Computed values

GeSiO4 (100) surface (space group #31), film 5.6 angstroms in thickness; PBEsol; CBM depth below vacuum: 5.3 eV
InAlO3 (space group #161); MACE-MPA-0 (machine-learned potential); second-order elastic constant C44: 84.39 GPa; Γ-point frequency of the computational cell's topmost phonon branch: 649.8 cm-1; Poisson's ratio (Hill): 0.269; longitudinal sound speed in the polycrystalline material: 6.954 km/s; speed of sound (shear waves, polycrystal): 3.909 km/s; ΘD (elastic): 590.3 K
ferroelectric LiNbO3 (space group R3c); PBE; bulk modulus: 104 GPa [experiment: bulk modulus 112 GPa]
In2PSb (space group R3m), Cd substituting for In (next to 1 P and 3 Sb), 25% Cd; PBE; unit-cell edge length a: 4.335 Å; unit-cell parameter c: 22.61 Å; mean distance between the dopant and its 4 nearest neighbours: 2.768 Å; relative change in volume per atom: -2.069 %
AgCuBr2 (space group P3m1), (11-20) surface, 8.3 Å film; PBE; calculated E_gap: 1.3 eV
GeSi2N4 (010) surface (space group #11), film 6.0 angstroms in thickness; PBEsol; average nearest-neighbor distance: 1.691 Å; slab thickness d between the centres of the outermost atoms: 4.954 Å; shortest interatomic distance: 1.613 Å
SnBiSbTe4 (space group #12), neutral tin vacancy defect, 42-atom cell, μi = μi(pure element); PET-OMat-S (machine-learned potential) (remark: doubtful: it includes the strain energy of another functional's geometry); ΔEf: 1.0 eV
Al2InGaTe3Se (space group Immm); r²SCAN; average volume per atom: 25 Å³ per atom